DFT results

Pd5AuIn2 [I4/mmm], neutral missing gold atom, calculated in a cell of 32 atoms
functional: DFT-r2SCAN
density of states within about 0.4 eV of the Fermi level: 0.500 states/eV per atom

NbFeGe [Pnma]
functional: DFT (LDA)
density of states within about 0.4 eV of the Fermi level: 0.805 states/eV per atom

Rh3NiAl2 [P4/mmm]
functional: DFT-r2SCAN
density of states within about 0.4 eV of the Fermi level: 0.515 states/eV per atom
spin polarisation near the Fermi level: -51.45 %
largest spin moment on one atom: 1.102 μB

Zr3VC2 [P63/mmc]
functional: DFT-PBEsol
remark: not the ground state
density of states within about 0.4 eV of the Fermi level: 0.734 states/eV per atom
spin polarisation near the Fermi level: 19.31 %
largest spin moment on one atom: 1.182 μB